First-principles data

## tetragonal yttrium tin sulfide (Y₅SnS₄) (I4/m, tetragonal)
MACE-MPA-0 (machine-learned potential) results
second-order elastic constant C44: 28.48 GPa
ν (Hill average): 0.252
v_L (polycrystal): 5.271 km/s
transverse acoustic velocity v_T in polycrystalline form: 3.036 km/s
θ_D from elastic constants: 352.8 K